Relaxed structures from a DFT study of F at the coincidence interface of Ru(0001) with TiN(001)

They can include metastable forms and reference structures, such as a clean host or a free molecule. Learned potentials proposed many of the starting structures, and made any amorphous part.

A periodic cell (FN44Ru95Ti44), relaxed in r2SCAN with the first 38 atoms held:
184
Lattice="-2.7043 9.368 0 -10.8172 0 0 -0.429 -0.5017 21.4518" pbc="T T T"
Ti -2.168 0.465 18.149
N -4.201 0.799 18.135
Ti -6.295 1.341 18.107
N -8.354 1.766 18.148
Ti -3.885 2.95 18.144
N -5.932 3.42 18.097
Ti -7.97 3.885 18.119
Ti -5.561 5.494 18.135
N -7.658 6.037 18.132
Ti -9.691 6.379 18.146
N -5.207 7.596 18.126
Ti -7.274 8.098 18.121
N -9.36 8.602 18.129
N -10.891 -0.011 18.208
Ti -10.409 2.086 18.245
N -1.807 2.53 18.185
N -10.05 4.297 18.181
Ti -12.274 4.745 18.24
N -3.506 5.061 18.154
N -11.797 6.827 18.204
Ti -3.165 7.312 18.187
Ti -11.395 8.887 18.195
Ru -6.598 -0.209 20.249
Ru -7.976 2.171 20.239
Ru -5.228 7.061 20.241
Ru -3.906 0.036 20.282
Ru -2.406 2.287 20.295
Ru -9.383 4.516 20.277
Ru -3.836 4.66 20.254
Ru -7.951 6.779 20.281
Ru -1.024 -0.087 20.388
Ru -5.298 2.245 20.419
Ru -6.622 4.506 20.42
Ru -10.725 6.883 20.445
Ru -9.309 -0.116 20.604
Ru -13.286 6.917 20.571
Ru -10.657 2.24 20.667
Ru -11.979 4.565 20.661
Ru -4.788 1.168 0.984
Ru -2.076 1.17 1.022
Ru -6.151 3.495 1.042
Ru -3.433 3.523 1.035
Ru -7.496 5.824 1.017
Ru -4.787 5.882 1.013
Ru -8.83 8.167 1
Ru -6.144 8.224 0.956
Ru -7.461 1.161 1.063
Ru -8.818 3.524 1.119
Ru -10.17 5.87 1.143
Ru -3.454 8.2 1.062
Ru -10.214 1.176 1.204
Ru -11.581 3.509 1.208
Ru -2.115 5.855 1.153
Ru -11.55 8.209 1.187
Ru -6.123 0.377 3.158
Ru -3.429 0.38 3.166
Ru -0.749 0.376 3.247
Ru -7.482 2.72 3.181
Ru -4.775 2.72 3.176
Ru -2.107 2.707 3.216
Ru -8.835 5.072 3.208
Ru -6.121 5.072 3.18
Ru -3.45 5.058 3.204
Ru -10.188 7.417 3.216
Ru -7.473 7.412 3.158
Ru -4.793 7.413 3.174
Ru -8.84 0.394 3.252
Ru -10.193 2.735 3.262
Ru -11.549 5.08 3.258
Ru -12.917 7.416 3.254
Ru -7.487 1.159 5.323
Ru -4.763 1.156 5.284
Ru -6.128 3.493 5.286
Ru -7.486 5.836 5.295
Ru -4.744 5.868 5.348
Ru -8.842 8.177 5.291
Ru -6.103 8.201 5.314
Ru -10.203 1.165 5.399
Ru -2.064 1.168 5.391
Ru -11.555 3.503 5.389
Ru -8.843 3.508 5.352
Ru -3.402 3.512 5.37
Ru -10.191 5.857 5.363
Ru -2.077 5.85 5.385
Ru -11.559 8.193 5.385
Ru -3.427 8.193 5.39
Ru -6.087 5.064 7.344
Ru -7.465 7.406 7.335
Ru -6.13 0.358 7.357
Ru -7.499 2.712 7.401
Ru -4.758 2.711 7.392
Ru -8.841 0.407 7.533
Ru -3.404 0.367 7.484
Ru -10.201 2.764 7.501
Ru -11.509 5.042 7.503
Ru -8.875 5.049 7.455
Ru -3.415 5.039 7.537
Ru -10.224 7.417 7.493
Ru -4.777 7.402 7.534
Ru -0.719 0.352 7.611
Ru -2.047 2.702 7.562
Ru -12.891 7.399 7.573
Ru -6.124 3.519 9.338
Ru -7.436 5.856 9.323
Ru -4.815 1.142 9.408
Ru -8.801 8.181 9.408
Ru -7.408 1.206 9.536
Ru -1.956 5.758 9.589
Ru -6.28 8.169 9.605
Ru -10.142 1.306 9.659
Ru -3.55 3.417 9.736
Ru -8.622 3.576 9.739
Ru -4.884 5.787 9.707
Ru -3.357 7.969 9.747
Ru -11.53 8.34 9.736
Ru -2.107 0.934 9.771
Ru -10.068 5.992 9.752
F -11.424 3.484 10.19
Ti -1.724 2.654 11.734
Ti -4.153 0.824 11.82
N -6.332 1.298 11.815
N -3.796 3.055 11.836
Ti -5.855 3.379 11.794
N -8.097 3.828 11.818
Ti -10.233 4.213 11.783
N -5.51 5.583 11.822
Ti -7.758 6.009 11.756
N -9.792 6.347 11.845
N -7.246 8.131 11.797
Ti -9.436 8.623 11.817
Ti -10.864 0.036 11.861
N -2.104 0.533 11.868
Ti -8.433 1.746 11.866
N -10.462 2.078 11.919
Ti -3.429 5.155 11.856
Ti -11.833 6.791 11.891
N -3.121 7.327 11.864
Ti -5.158 7.634 11.854
N -11.478 8.903 11.865
N -12.237 4.758 12.025
Ti -2.117 0.49 13.942
N -4.211 0.875 13.911
Ti -6.304 1.32 13.932
N -8.394 1.72 13.946
N -1.753 2.58 13.94
Ti -3.813 2.997 13.933
N -5.94 3.428 13.895
Ti -8.045 3.877 13.897
N -10.12 4.271 13.944
Ti -5.575 5.524 13.911
N -7.658 5.976 13.892
Ti -9.748 6.378 13.937
N -5.2 7.685 13.937
Ti -7.288 8.092 13.916
N -9.373 8.532 13.917
N -10.849 0.022 13.964
Ti -10.487 2.113 13.991
Ti -12.217 4.737 14.022
N -3.479 5.141 13.962
N -11.839 6.836 13.971
Ti -3.109 7.297 13.977
Ti -11.474 8.927 13.969
Ti -4.209 0.831 16.016
N -6.298 1.298 16.035
N -3.842 2.986 16.044
Ti -5.932 3.419 15.999
N -8.025 3.857 16.028
N -5.569 5.545 16.032
Ti -7.652 6.008 16.014
Ti -5.194 7.647 16.037
N -7.286 8.104 16.029
Ti -9.371 8.569 16.027
Ti -10.85 0.028 16.078
N -2.121 0.439 16.056
Ti -8.391 1.728 16.051
N -10.486 2.15 16.109
Ti -1.744 2.596 16.099
Ti -10.121 4.246 16.093
N -12.193 4.69 16.129
Ti -3.484 5.12 16.067
N -9.743 6.405 16.054
Ti -11.83 6.818 16.078
N -3.104 7.252 16.09
N -11.466 8.961 16.087

A periodic cell (FN44Ru95Ti44), relaxed in r2SCAN with the first 38 atoms held:
184
Lattice="-2.7043 9.368 0 -10.8172 0 0 -0.429 -0.5017 21.4518" pbc="T T T"
Ti -2.168 0.465 18.149
N -4.201 0.799 18.135
Ti -6.295 1.341 18.107
N -8.354 1.766 18.148
Ti -3.885 2.95 18.144
N -5.932 3.42 18.097
Ti -7.97 3.885 18.119
Ti -5.561 5.494 18.135
N -7.658 6.037 18.132
Ti -9.691 6.379 18.146
N -5.207 7.596 18.126
Ti -7.274 8.098 18.121
N -9.36 8.602 18.129
N -10.891 -0.011 18.208
Ti -10.409 2.086 18.245
N -1.807 2.53 18.185
N -10.05 4.297 18.181
Ti -12.274 4.745 18.24
N -3.506 5.061 18.154
N -11.797 6.827 18.204
Ti -3.165 7.312 18.187
Ti -11.395 8.887 18.195
Ru -6.598 -0.209 20.249
Ru -7.976 2.171 20.239
Ru -5.228 7.061 20.241
Ru -3.906 0.036 20.282
Ru -2.406 2.287 20.295
Ru -9.383 4.516 20.277
Ru -3.836 4.66 20.254
Ru -7.951 6.779 20.281
Ru -1.024 -0.087 20.388
Ru -5.298 2.245 20.419
Ru -6.622 4.506 20.42
Ru -10.725 6.883 20.445
Ru -9.309 -0.116 20.604
Ru -13.286 6.917 20.571
Ru -10.657 2.24 20.667
Ru -11.979 4.565 20.661
Ru -4.788 1.173 0.989
Ru -2.077 1.175 1.027
Ru -6.153 3.501 1.049
Ru -3.437 3.528 1.047
Ru -7.493 5.828 1.024
Ru -4.793 5.887 1.018
Ru -8.831 8.172 1
Ru -6.145 8.228 0.966
Ru -7.466 1.172 1.068
Ru -8.822 3.529 1.131
Ru -10.173 5.873 1.15
Ru -3.458 8.2 1.061
Ru -10.211 1.184 1.207
Ru -11.581 3.513 1.205
Ru -2.117 5.86 1.155
Ru -11.552 8.215 1.186
Ru -6.126 0.387 3.152
Ru -3.427 0.386 3.167
Ru -0.749 0.38 3.235
Ru -7.477 2.726 3.202
Ru -4.785 2.731 3.181
Ru -2.108 2.719 3.213
Ru -8.841 5.089 3.211
Ru -6.126 5.08 3.212
Ru -3.458 5.078 3.204
Ru -10.195 7.429 3.216
Ru -7.48 7.423 3.161
Ru -4.79 7.416 3.191
Ru -8.842 0.404 3.258
Ru -10.191 2.747 3.271
Ru -11.553 5.09 3.261
Ru -12.913 7.427 3.26
Ru -7.491 1.174 5.34
Ru -4.766 1.164 5.276
Ru -6.127 3.453 5.308
Ru -7.544 5.888 5.29
Ru -8.851 8.203 5.288
Ru -6.109 8.202 5.331
Ru -10.204 1.175 5.392
Ru -2.055 1.179 5.364
Ru -11.553 3.519 5.368
Ru -8.838 3.531 5.37
Ru -3.406 3.535 5.369
Ru -10.202 5.877 5.371
Ru -4.723 5.899 5.362
Ru -2.091 5.867 5.38
Ru -11.554 8.217 5.395
Ru -3.43 8.207 5.387
F -6.136 5.085 6.74
Ru -6.112 0.381 7.372
Ru -7.545 2.685 7.448
Ru -4.695 2.675 7.389
Ru -7.506 7.474 7.358
Ru -3.394 0.411 7.47
Ru -2.052 2.711 7.54
Ru -10.172 2.77 7.537
Ru -11.534 5.113 7.517
Ru -8.918 5.07 7.471
Ru -3.394 5.062 7.547
Ru -10.2 7.455 7.51
Ru -0.709 0.343 7.601
Ru -8.824 0.447 7.566
Ru -12.882 7.425 7.579
Ru -4.752 7.449 7.55
Ru -6.059 3.699 9.185
Ru -7.294 5.821 9.21
Ru -4.764 1.175 9.427
Ru -8.78 8.246 9.434
Ru -7.309 1.25 9.622
Ru -11.461 3.595 9.588
Ru -1.966 5.869 9.611
Ru -6.239 8.199 9.577
Ru -10.154 1.335 9.73
Ru -3.432 3.44 9.734
Ru -8.676 3.62 9.739
Ru -3.343 8.089 9.729
Ru -2.045 1.047 9.774
Ru -4.802 5.838 9.756
Ru -10.111 5.955 9.755
Ru -11.478 8.35 9.764
Ti -5.903 3.303 11.636
Ti -7.733 6.027 11.651
Ti -4.145 0.792 11.806
N -6.356 1.278 11.78
N -3.823 3.048 11.832
N -8.067 3.815 11.809
N -5.524 5.579 11.812
N -9.774 6.342 11.845
N -7.255 8.109 11.773
Ti -9.445 8.576 11.827
Ti -10.862 0.026 11.895
N -2.108 0.511 11.876
Ti -8.457 1.718 11.86
N -10.477 2.082 11.866
Ti -1.753 2.619 11.861
Ti -10.156 4.227 11.881
N -12.202 4.698 11.892
Ti -3.43 5.155 11.864
Ti -11.842 6.784 11.896
N -3.11 7.32 11.883
Ti -5.144 7.657 11.851
N -11.477 8.879 11.883
N -4.221 0.863 13.904
Ti -6.307 1.313 13.921
N -8.395 1.709 13.946
Ti -3.857 2.997 13.92
N -5.94 3.418 13.867
Ti -8.008 3.874 13.899
Ti -5.578 5.51 13.877
N -7.652 5.968 13.875
Ti -9.733 6.376 13.944
N -5.199 7.677 13.934
Ti -7.288 8.074 13.914
N -9.372 8.521 13.918
N -10.85 0.013 13.977
Ti -2.127 0.474 13.96
Ti -10.483 2.116 13.988
N -1.755 2.574 13.968
N -10.112 4.26 13.966
Ti -12.204 4.699 13.989
N -3.477 5.127 13.953
N -11.833 6.815 13.972
Ti -3.111 7.282 13.985
Ti -11.468 8.913 13.977
Ti -4.211 0.829 16.012
N -6.3 1.297 16.026
N -3.847 2.981 16.038
Ti -5.931 3.415 16.01
N -8.019 3.853 16.024
N -5.568 5.539 16.022
Ti -7.646 6.002 16.017
Ti -5.197 7.642 16.038
N -7.285 8.099 16.026
Ti -9.369 8.563 16.026
Ti -10.849 0.026 16.079
N -2.123 0.432 16.061
Ti -8.39 1.727 16.051
N -10.483 2.142 16.105
Ti -1.75 2.59 16.091
Ti -10.113 4.246 16.088
N -12.196 4.69 16.11
Ti -3.483 5.112 16.058
N -9.738 6.4 16.053
Ti -11.83 6.803 16.076
N -3.102 7.244 16.09
N -11.466 8.956 16.086

A periodic cell (FN44Ru96Ti44), relaxed in r2SCAN with the first 38 atoms held:
185
Lattice="-2.7043 9.368 0 -10.8172 0 0 -0.429 -0.5017 21.4518" pbc="T T T"
Ti -2.168 0.465 18.149
N -4.201 0.799 18.135
Ti -6.295 1.341 18.107
N -8.354 1.766 18.148
Ti -3.885 2.95 18.144
N -5.932 3.42 18.097
Ti -7.97 3.885 18.119
Ti -5.561 5.494 18.135
N -7.658 6.037 18.132
Ti -9.691 6.379 18.146
N -5.207 7.596 18.126
Ti -7.274 8.098 18.121
N -9.36 8.602 18.129
N -10.891 -0.011 18.208
Ti -10.409 2.086 18.245
N -1.807 2.53 18.185
N -10.05 4.297 18.181
Ti -12.274 4.745 18.24
N -3.506 5.061 18.154
N -11.797 6.827 18.204
Ti -3.165 7.312 18.187
Ti -11.395 8.887 18.195
Ru -6.598 -0.209 20.249
Ru -7.976 2.171 20.239
Ru -5.228 7.061 20.241
Ru -3.906 0.036 20.282
Ru -2.406 2.287 20.295
Ru -9.383 4.516 20.277
Ru -3.836 4.66 20.254
Ru -7.951 6.779 20.281
Ru -1.024 -0.087 20.388
Ru -5.298 2.245 20.419
Ru -6.622 4.506 20.42
Ru -10.725 6.883 20.445
Ru -9.309 -0.116 20.604
Ru -13.286 6.917 20.571
Ru -10.657 2.24 20.667
Ru -11.979 4.565 20.661
Ru -6.162 8.232 0.942
Ru -4.802 1.172 0.976
Ru -2.091 1.175 1.008
Ru -6.168 3.498 1.022
Ru -3.449 3.528 1.025
Ru -7.511 5.832 0.999
Ru -4.805 5.892 0.997
Ru -8.843 8.175 0.996
Ru -3.467 8.207 1.045
Ru -7.473 1.17 1.054
Ru -8.831 3.534 1.107
Ru -10.183 5.877 1.136
Ru -2.128 5.862 1.136
Ru -10.226 1.184 1.19
Ru -11.598 3.514 1.184
Ru -11.564 8.219 1.176
Ru -6.146 0.391 3.148
Ru -7.5 7.432 3.145
Ru -4.824 7.44 3.136
Ru -8.865 0.413 3.234
Ru -3.455 0.401 3.152
Ru -0.778 0.392 3.208
Ru -7.508 2.733 3.165
Ru -4.807 2.732 3.154
Ru -2.125 2.718 3.183
Ru -10.218 2.753 3.237
Ru -11.575 5.09 3.238
Ru -8.858 5.084 3.181
Ru -6.155 5.086 3.151
Ru -3.483 5.077 3.16
Ru -12.946 7.437 3.232
Ru -10.215 7.434 3.197
Ru -7.521 1.186 5.299
Ru -4.798 1.181 5.275
Ru -8.884 3.524 5.32
Ru -6.163 3.517 5.254
Ru -3.447 3.496 5.287
Ru -10.232 5.883 5.33
Ru -7.521 5.863 5.257
Ru -4.83 5.907 5.258
Ru -2.12 5.882 5.322
Ru -8.883 8.196 5.283
Ru -6.147 8.232 5.292
Ru -10.249 1.188 5.363
Ru -2.102 1.181 5.361
Ru -11.593 3.525 5.357
Ru -11.588 8.227 5.351
Ru -3.467 8.222 5.369
Ru -6.174 0.389 7.328
Ru -6.131 5.097 7.314
Ru -3.537 5.057 7.281
Ru -7.508 7.435 7.323
Ru -7.535 2.743 7.364
Ru -4.786 2.75 7.383
Ru -8.905 5.07 7.387
Ru -3.452 0.401 7.487
Ru -8.898 0.459 7.52
Ru -2.129 2.72 7.52
Ru -10.241 2.788 7.515
Ru -11.567 5.115 7.462
Ru -10.26 7.446 7.453
Ru -4.842 7.425 7.48
Ru -12.936 7.466 7.498
Ru -0.774 0.391 7.583
Ru -6.158 3.55 9.328
Ru -2.547 5.595 9.344
Ru -7.503 5.87 9.281
Ru -4.89 1.172 9.416
Ru -8.859 8.238 9.371
Ru -7.413 1.239 9.477
Ru -11.562 3.647 9.568
Ru -9.934 5.807 9.648
Ru -6.313 8.181 9.612
Ru -10.241 1.353 9.702
Ru -8.757 3.569 9.682
Ru -3.44 8.069 9.656
Ru -11.569 8.573 9.727
Ru -2.112 1.035 9.755
Ru -3.517 3.352 9.9
Ru -5.003 5.832 9.905
F -11.788 6.568 10.2
Ti -4.134 0.785 11.826
N -6.298 1.287 11.831
Ti -5.855 3.343 11.775
N -8.055 3.804 11.819
Ti -7.667 6.043 11.804
N -7.205 8.113 11.811
Ti -9.428 8.567 11.809
Ti -10.819 -0.025 11.881
N -2.083 0.506 11.882
Ti -8.419 1.729 11.857
N -10.45 2.063 11.878
Ti -1.705 2.605 11.869
N -3.796 3.026 11.905
Ti -10.14 4.251 11.886
Ti -3.388 5.153 11.929
N -5.501 5.566 11.882
N -9.743 6.359 11.869
N -3.037 7.267 11.916
Ti -5.099 7.668 11.863
N -11.457 8.886 11.9
N -12.166 4.705 12.003
Ti -11.828 6.767 12.146
N -4.195 0.857 13.925
Ti -6.29 1.281 13.936
N -8.374 1.707 13.947
Ti -3.824 2.983 13.943
N -5.923 3.412 13.909
Ti -8.002 3.848 13.918
Ti -5.555 5.523 13.913
N -7.631 5.963 13.909
Ti -7.262 8.09 13.941
N -9.349 8.522 13.932
N -10.828 0.005 13.982
Ti -2.097 0.468 13.971
Ti -10.462 2.099 13.991
N -1.729 2.558 13.984
N -10.087 4.254 13.985
Ti -12.173 4.642 14.045
N -3.451 5.119 14.006
Ti -9.689 6.384 13.985
Ti -3.108 7.287 14.029
N -5.173 7.679 13.955
Ti -11.441 8.948 14.008
N -11.814 6.809 14.084
Ti -4.201 0.826 16.029
N -6.29 1.293 16.04
Ti -5.923 3.405 16.024
N -8.008 3.849 16.039
N -5.556 5.537 16.039
Ti -7.642 5.999 16.019
N -7.275 8.1 16.041
Ti -9.357 8.563 16.045
Ti -10.84 0.023 16.095
N -2.112 0.429 16.071
Ti -8.382 1.727 16.059
N -10.47 2.137 16.115
Ti -1.735 2.575 16.113
N -3.836 2.975 16.054
Ti -10.1 4.238 16.107
N -12.183 4.68 16.144
Ti -3.47 5.113 16.081
N -9.724 6.397 16.084
Ti -11.813 6.804 16.084
N -3.096 7.244 16.118
Ti -5.185 7.65 16.057
N -11.456 8.962 16.106

A slab (FN44Ru96Ti44), relaxed in r2SCAN with the first 38 atoms held:
185
Lattice="-2.7043 9.368 0 -10.8172 0 0 0 0 32.19" pbc="T T F"
N -4.201 0.799 12.841
Ti -6.295 1.341 12.812
Ti -3.885 2.95 12.849
N -5.932 3.42 12.803
Ti -7.97 3.885 12.824
Ti -5.561 5.494 12.841
N -7.658 6.037 12.838
N -5.207 7.596 12.832
Ti -7.274 8.098 12.827
N -9.36 8.602 12.834
Ti -2.168 0.465 12.855
N -8.354 1.766 12.853
N -1.807 2.53 12.89
N -10.05 4.297 12.887
Ti -1.456 4.745 12.945
N -3.506 5.061 12.86
Ti -9.691 6.379 12.852
N -11.797 6.827 12.91
Ti -3.165 7.312 12.892
Ti -11.395 8.887 12.901
N -2.778 9.357 12.914
Ti -10.409 2.086 12.95
Ru -7.976 2.171 14.945
Ru -5.228 7.061 14.946
Ru -3.906 0.036 14.987
Ru -2.406 2.287 15.001
Ru -9.383 4.516 14.982
Ru -3.836 4.66 14.959
Ru -7.951 6.779 14.987
Ru -9.302 9.159 14.955
Ru -5.298 2.245 15.125
Ru -6.622 4.506 15.125
Ru -3.728 9.281 15.093
Ru -10.725 6.883 15.151
Ru -2.468 6.917 15.277
Ru -12.013 9.252 15.31
Ru -10.657 2.24 15.373
Ru -11.979 4.565 15.367
F -5.927 3.418 4.545
Ti -5.929 3.414 6.364
N -2.112 0.434 6.521
N -6.301 1.272 6.534
N -10.479 2.143 6.523
N -3.821 2.986 6.544
N -8.038 3.848 6.541
N -1.38 4.691 6.525
N -5.557 5.564 6.536
N -9.746 6.399 6.518
N -3.099 7.247 6.526
N -7.282 8.102 6.509
N -11.465 8.954 6.525
Ti -0.023 0.011 6.684
Ti -4.208 0.871 6.66
Ti -8.391 1.723 6.671
Ti -1.734 2.561 6.685
Ti -10.124 4.273 6.683
Ti -3.468 5.112 6.673
Ti -7.651 5.96 6.659
Ti -11.835 6.823 6.683
Ti -5.185 7.684 6.67
Ti -9.377 8.518 6.67
N -4.208 0.862 8.629
Ti -6.294 1.328 8.645
N -8.39 1.712 8.646
N -5.929 3.417 8.594
N -3.468 5.122 8.649
Ti -5.564 5.505 8.645
N -7.649 5.971 8.629
N -5.191 7.671 8.64
Ti -7.281 8.1 8.646
N -9.371 8.53 8.638
N -0.025 0.015 8.662
Ti -2.115 0.446 8.664
Ti -10.476 2.138 8.675
N -1.751 2.572 8.663
Ti -3.866 2.993 8.654
Ti -7.991 3.841 8.651
N -10.107 4.263 8.662
Ti -1.382 4.696 8.677
Ti -9.743 6.389 8.662
N -11.833 6.82 8.659
Ti -3.102 7.258 8.673
Ti -11.462 8.944 8.671
Ti -4.201 0.844 10.705
Ti -8.396 1.727 10.732
Ti -5.925 3.421 10.729
Ti -3.468 5.104 10.735
Ti -7.652 5.992 10.703
Ti -5.186 7.655 10.723
Ti -9.377 8.545 10.719
Ti -0.028 0.017 10.756
N -2.117 0.431 10.782
N -6.299 1.297 10.752
N -10.48 2.142 10.818
Ti -1.739 2.571 10.768
N -3.841 2.982 10.769
N -8.016 3.851 10.759
Ti -10.121 4.261 10.771
N -1.378 4.691 10.819
N -5.559 5.537 10.759
N -9.742 6.401 10.781
Ti -11.831 6.814 10.755
N -3.098 7.244 10.8
N -7.282 8.102 10.755
N -11.466 8.956 10.802
Ru -6.584 7.725 17.115
Ru -7.892 0.667 17.226
Ru -5.226 0.673 17.151
Ru -2.514 0.67 17.174
Ru -6.586 2.996 17.205
Ru -3.875 3.023 17.188
Ru -7.926 5.328 17.175
Ru -5.228 5.383 17.167
Ru -9.262 7.671 17.159
Ru -3.892 7.698 17.211
Ru -9.244 3.028 17.275
Ru -10.595 5.372 17.299
Ru -2.55 5.352 17.303
Ru -11.974 7.71 17.338
Ru -10.641 0.677 17.354
Ru -1.2 3.007 17.351
Ru -5.223 2.229 19.334
Ru -6.57 4.576 19.334
Ru -3.9 4.569 19.341
Ru -7.917 6.916 19.322
Ru -5.243 6.919 19.325
Ru -9.265 9.248 19.331
Ru -6.582 9.256 19.318
Ru -10.621 2.248 19.401
Ru -7.919 2.225 19.356
Ru -2.552 2.219 19.355
Ru -11.983 4.589 19.39
Ru -9.268 4.576 19.371
Ru -10.616 6.922 19.378
Ru -2.535 6.922 19.381
Ru -11.968 9.27 19.397
Ru -3.897 9.252 19.363
Ru -10.637 0.669 21.511
Ru -7.918 0.671 21.513
Ru -5.221 0.671 21.478
Ru -2.526 0.673 21.505
Ru -9.273 3.013 21.525
Ru -6.571 3.015 21.485
Ru -3.876 3.017 21.505
Ru -1.177 3.011 21.503
Ru -10.628 5.356 21.521
Ru -7.92 5.359 21.488
Ru -5.227 5.36 21.496
Ru -2.529 5.355 21.501
Ru -11.982 7.695 21.518
Ru -9.268 7.698 21.493
Ru -6.577 7.7 21.482
Ru -3.88 7.699 21.499
Ru -10.633 2.233 23.649
Ru -7.921 2.233 23.64
Ru -5.225 2.228 23.643
Ru -2.524 2.232 23.644
Ru -11.987 4.574 23.649
Ru -9.273 4.576 23.643
Ru -6.576 4.574 23.644
Ru -3.876 4.574 23.64
Ru -10.626 6.918 23.646
Ru -7.925 6.916 23.639
Ru -5.228 6.915 23.637
Ru -2.524 6.916 23.648
Ru -11.982 9.26 23.647
Ru -9.275 9.257 23.638
Ru -6.58 9.255 23.637
Ru -3.877 9.258 23.645
Ru -10.629 0.666 25.685
Ru -7.924 0.668 25.687
Ru -5.219 0.669 25.685
Ru -2.525 0.671 25.687
Ru -9.279 3.012 25.69
Ru -6.571 3.011 25.686
Ru -3.876 3.011 25.688
Ru -1.165 3.009 25.686
Ru -10.633 5.354 25.688
Ru -7.923 5.353 25.687
Ru -5.227 5.352 25.688
Ru -2.517 5.355 25.685
Ru -11.983 7.692 25.686
Ru -9.275 7.693 25.687
Ru -6.574 7.694 25.686
Ru -3.874 7.698 25.685

A slab (FN44Ru95Ti44), relaxed in r2SCAN with the first 38 atoms held:
184
Lattice="-2.7043 9.368 0 -10.8172 0 0 0 0 32.19" pbc="T T F"
N -4.201 0.799 12.841
Ti -6.295 1.341 12.812
Ti -3.885 2.95 12.849
N -5.932 3.42 12.803
Ti -7.97 3.885 12.824
Ti -5.561 5.494 12.841
N -7.658 6.037 12.838
N -5.207 7.596 12.832
Ti -7.274 8.098 12.827
N -9.36 8.602 12.834
Ti -2.168 0.465 12.855
N -8.354 1.766 12.853
N -1.807 2.53 12.89
N -10.05 4.297 12.887
Ti -1.456 4.745 12.945
N -3.506 5.061 12.86
Ti -9.691 6.379 12.852
N -11.797 6.827 12.91
Ti -3.165 7.312 12.892
Ti -11.395 8.887 12.901
N -2.778 9.357 12.914
Ti -10.409 2.086 12.95
Ru -7.976 2.171 14.945
Ru -5.228 7.061 14.946
Ru -3.906 0.036 14.987
Ru -2.406 2.287 15.001
Ru -9.383 4.516 14.982
Ru -3.836 4.66 14.959
Ru -7.951 6.779 14.987
Ru -9.302 9.159 14.955
Ru -5.298 2.245 15.125
Ru -6.622 4.506 15.125
Ru -3.728 9.281 15.093
Ru -10.725 6.883 15.151
Ru -2.468 6.917 15.277
Ru -12.013 9.252 15.31
Ru -10.657 2.24 15.373
Ru -11.979 4.565 15.367
F -7.658 5.972 4.548
Ti -7.657 5.97 6.366
N -2.116 0.436 6.523
N -6.3 1.29 6.51
N -10.48 2.14 6.525
N -3.834 2.988 6.515
N -8.025 3.827 6.537
N -1.378 4.693 6.526
N -5.544 5.541 6.536
N -9.759 6.402 6.549
N -3.1 7.245 6.526
N -7.28 8.12 6.533
N -11.468 8.955 6.524
Ti -0.032 0.012 6.685
Ti -4.203 0.875 6.664
Ti -8.397 1.704 6.676
Ti -1.737 2.566 6.683
Ti -5.939 3.429 6.653
Ti -10.109 4.276 6.678
Ti -3.454 5.111 6.679
Ti -11.841 6.828 6.686
Ti -5.192 7.665 6.665
Ti -9.37 8.517 6.665
N -4.21 0.858 8.63
Ti -6.301 1.29 8.647
N -8.39 1.716 8.647
N -5.93 3.417 8.62
Ti -8.016 3.885 8.65
Ti -5.588 5.549 8.645
N -7.652 5.974 8.602
N -5.192 7.675 8.638
Ti -7.288 8.061 8.643
N -9.373 8.525 8.638
N -0.029 0.01 8.662
Ti -2.121 0.441 8.664
Ti -10.478 2.132 8.674
N -1.744 2.57 8.664
Ti -3.834 2.997 8.655
N -10.11 4.267 8.66
Ti -1.373 4.698 8.677
N -3.471 5.125 8.651
Ti -9.709 6.393 8.66
N -11.826 6.818 8.658
Ti -3.104 7.253 8.674
Ti -11.467 8.939 8.672
Ti -4.2 0.849 10.706
Ti -8.395 1.72 10.733
Ti -5.929 3.425 10.696
Ti -3.465 5.101 10.738
Ti -7.651 5.991 10.737
Ti -5.186 7.646 10.721
Ti -9.376 8.547 10.717
Ti -0.03 0.018 10.756
N -2.117 0.431 10.781
N -6.298 1.293 10.754
N -10.48 2.142 10.818
Ti -1.741 2.574 10.769
N -3.838 2.98 10.771
N -8.02 3.857 10.759
Ti -10.117 4.259 10.768
N -1.376 4.691 10.82
N -5.564 5.542 10.76
N -9.739 6.4 10.779
Ti -11.834 6.816 10.755
N -3.098 7.244 10.801
N -7.281 8.098 10.754
N -11.467 8.954 10.803
Ru -5.228 0.675 17.15
Ru -6.585 7.729 17.112
Ru -7.895 0.672 17.227
Ru -2.516 0.671 17.173
Ru -6.587 2.999 17.204
Ru -3.878 3.028 17.188
Ru -7.927 5.331 17.189
Ru -5.23 5.388 17.164
Ru -9.263 7.675 17.156
Ru -3.896 7.699 17.213
Ru -9.246 3.031 17.274
Ru -10.596 5.377 17.298
Ru -2.552 5.355 17.302
Ru -11.973 7.712 17.339
Ru -10.642 0.68 17.353
Ru -1.2 3.01 17.353
Ru -5.226 2.234 19.331
Ru -6.573 4.584 19.331
Ru -3.902 4.574 19.339
Ru -7.922 6.923 19.319
Ru -5.245 6.924 19.341
Ru -9.27 9.254 19.331
Ru -6.585 9.262 19.316
Ru -7.923 2.229 19.37
Ru -2.557 2.224 19.352
Ru -10.623 2.254 19.4
Ru -11.986 4.594 19.389
Ru -9.27 4.581 19.369
Ru -10.62 6.925 19.391
Ru -2.54 6.928 19.38
Ru -11.97 9.275 19.396
Ru -3.9 9.255 19.361
Ru -10.642 0.677 21.506
Ru -7.923 0.678 21.513
Ru -5.226 0.68 21.476
Ru -2.53 0.675 21.498
Ru -9.282 3.029 21.527
Ru -6.576 3.032 21.482
Ru -3.882 3.028 21.504
Ru -1.181 3.019 21.503
Ru -10.626 5.356 21.519
Ru -7.926 5.368 21.495
Ru -5.237 5.363 21.491
Ru -2.534 5.364 21.496
Ru -11.985 7.703 21.519
Ru -9.268 7.704 21.492
Ru -6.59 7.706 21.478
Ru -3.887 7.708 21.502
Ru -7.928 2.241 23.633
Ru -5.228 2.249 23.632
Ru -2.531 2.224 23.625
Ru -12.005 4.581 23.647
Ru -6.622 4.608 23.648
Ru -3.87 4.582 23.638
Ru -10.629 6.922 23.647
Ru -7.934 6.885 23.639
Ru -5.24 6.918 23.636
Ru -2.53 6.932 23.643
Ru -11.99 9.267 23.644
Ru -9.282 9.273 23.635
Ru -6.593 9.274 23.635
Ru -3.876 9.266 23.646
Ru -10.649 2.24 23.652
Ru -9.237 4.61 23.652
Ru -7.914 0.631 25.69
Ru -2.555 0.646 25.682
Ru -10.616 0.698 25.685
Ru -5.245 0.74 25.675
Ru -9.324 3.012 25.667
Ru -6.556 3.011 25.662
Ru -3.863 3.006 25.678
Ru -1.193 3.021 25.677
Ru -10.662 5.33 25.663
Ru -5.209 5.342 25.659
Ru -2.527 5.372 25.676
Ru -11.999 7.714 25.692
Ru -9.28 7.737 25.665
Ru -6.585 7.733 25.66
Ru -3.878 7.703 25.69
